Simulation summary

Q: What does r2SCAN+rVV10 give for tantalum antimonide (Ta₃Sb₄) (P6₃/m)?
A: The magnetic moment is 0.0 μB per atom.

Q: What does r2SCAN+rVV10 give for cobalt ruthenium sulfide (CoRu₂S₆) (P-3) (remark: the magnetic order is undecided)?
A: The magnetic moment is 0.1 μB per atom.

Task: estimate the r2SCAN+rVV10 result for nickel bismuth nitride (Ni₃BiN) (P6₃/mmc) (remark: the magnetic order is undecided).
Answer: magnetic moment 0.0 μB per atom

Q: What does r2SCAN meta-GGA give for the Mn-Ir-Ga compound Mn₄IrGa (Amm2)?
A: The magnetic moment is 0.0 μB per atom.

Task: estimate the r2SCAN+U result for Si5O6 (P-4m2).
Answer: magnetic moment 0.0 μB per atom

Q: What does r2SCAN+U give for calcium nickel oxide (CaNi₄O₆) (Cmcm)?
A: The magnetic moment is 0.5 μB per atom.

Task: estimate the r2SCAN meta-GGA result for the Re-Ir compound ReIr₂ (I4₁/amd).
Answer: magnetic moment 0.0 μB per atom

Q: What does r2SCAN+rVV10 give for magnesium nickel arsenide (MgNi₅As₄) (Cmc2₁)?
A: The magnetic moment is 0.0 μB per atom.

Q: What does r2SCAN meta-GGA give for Bi3Th4PaO15 (R3m)?
A: The magnetic moment is 0.0 μB per atom.

Q: What does r2SCAN meta-GGA give for the Ca-Th-Sc compound CaTh₂Sc (R-3m)?
A: The magnetic moment is 0.0 μB per atom.

Task: estimate the r2SCAN meta-GGA result for sodium vanadium oxide (Na₇VO₆) (P4₂/nnm).
Answer: magnetic moment 0.0 μB per atom

Task: estimate the r2SCAN+rVV10 result for PmP₂O₆Br (Pbcm) (remark: 4f moments left out).
Answer: magnetic moment 0.0 μB per atom

Task: estimate the HSE06+D3 result for Ti8Cu3Te (C2/m).
Answer: magnetic moment 0.0 μB per atom

Task: estimate the r2SCAN+rVV10 result for Cr2Bi3 (Pm).
Answer: magnetic moment 0.0 μB per atom

Q: What does r2SCAN meta-GGA give for BeB₂O₄ (I-42d)?
A: The magnetic moment is 0.0 μB per atom.

Task: estimate the r2SCAN meta-GGA result for barium ruthenium oxide (Ba₃RuO₅) (Cmmm) (remark: the magnetic order is undecided).
Answer: magnetic moment 0.1 μB per atom

Q: What does r2SCAN meta-GGA give for neodymium ruthenium oxide (Nd₄Ru₂O₉) (P-4) (remark: 4f moments left out)?
A: The magnetic moment is 0.0 μB per atom.

Task: estimate the r2SCAN meta-GGA result for NbPt3 (I4/mmm).
Answer: magnetic moment 0.0 μB per atom

Q: What does r2SCAN+rVV10 give for neodymium palladium hydride (NdPd₃H₄) (P2₁2₁2) (remark: 4f moments left out)?
A: The magnetic moment is 0.0 μB per atom.

Q: What does r2SCAN meta-GGA give for the Mg-Ru compound MgRu (C222₁)?
A: The magnetic moment is 0.1 μB per atom.

Task: estimate the r2SCAN meta-GGA result for the Lu-Os-Pd compound LuOsPd (P3).
Answer: magnetic moment 0.0 μB per atom

Q: What does r2SCAN meta-GGA give for Al₄BeMgSi₂N₈ (Pm)?
A: The magnetic moment is 0.0 μB per atom.

Task: estimate the HSE06 hybrid DFT result for Ba₄Lu₂O₁₀ (P-1).
Answer: magnetic moment 0.0 μB per atom

Task: estimate the r2SCAN meta-GGA result for chromium boride (Cr₈B) (P6₃mc).
Answer: magnetic moment 0.0 μB per atom

Q: What does r2SCAN meta-GGA give for calcium palladium silicide (CaPd₄Si₂) (P4₂/mnm)?
A: The magnetic moment is 0.0 μB per atom.

Q: What does r2SCAN meta-GGA give for the Co-Ni compound Co₃Ni₇ (C2/m)?
A: The magnetic moment is 1.1 μB per atom.

Q: What does SCAN give for MgSiO₃ (magnesium metasilicate) (P2₁)?
A: The magnetic moment is 0.0 μB per atom.

Q: What does r2SCAN+rVV10 give for the Sr-Hg-In compound Sr₂HgIn (Fm-3m)?
A: The magnetic moment is 0.0 μB per atom.

Q: What does r2SCAN meta-GGA give for the Fe-Ru compound FeRu (R-3m)?
A: The magnetic moment is 0.0 μB per atom.

Q: What does r2SCAN+U give for Cu3FeRh4O9 (P-6m2) (remark: the magnetic order is undecided)?
A: The magnetic moment is 0.0 μB per atom.

Task: estimate the r2SCAN meta-GGA result for barium tin oxide (Ba₂SnO₃) (P-3m1).
Answer: magnetic moment 0.0 μB per atom

Task: estimate the HSE06 hybrid DFT result for lithium manganese rhodium oxide (LiMnRhO₄) (P4₁22).
Answer: magnetic moment 0.0 μB per atom